First-principles data

| crystal | space group | system | theory | result | experimental value |
|---|---|---|---|---|---|
| NbWAl10 | P312 | +2% biaxial strain in the (0001) plane | r²SCAN | cell volume per atom 16 Å3/atom | - |
| hexagonal O3Y2 | P-3m1 | - | GGA-PBE | calculated lowest direct bandgap 4.699 eV | O3Y2 (Ia-3): band gap 5.6 eV (approximate value) |
| monoclinic ordered Ta0.5Nb0.5As0.375P0.625 | Pm | - | GGA-PBE | average DOS within approximately ±0.4 eV of the Fermi level 0.235 states/eV per atom | - |
| Sn4ZnSe5 | I4/mmm | - | PET-OMAD-S (machine-learned potential) | ΔEf -0.4 eV atom⁻¹ | - |
| cubic BiGdNi | F-43m | - | GGA-PBE | largest atomic spin magnetic moment 6.966 μB | - |
| tetragonal Cl2CuLi | P4/mmm | - | optB88-vdW | harmonic mean of the directional hole effective masses 0.892 m₀ | - |
| trigonal Co2Mg2Nb2O9 | P-3c1 | - | r²SCAN | total magnetic moment per atom 0.4 μB/atom | - |
| Li4VO4 | I-4 | - | LDA | average DOS within approximately ±0.2 eV of the Fermi level 0.516 states/eV per atom; spin polarization ratio near the Fermi energy 92.99 %; largest atomic spin magnetic moment 0.768 μB | - |